Q: What does r2SCAN give for K4CuO4 (P-421c)?
A: The average volume per atom is 18 Å³/atom.

Q: What does r²SCAN+U give for KMn(SeO3)2 (P-1, No. 2)?
A: The average volume per atom is 16 Å³/atom.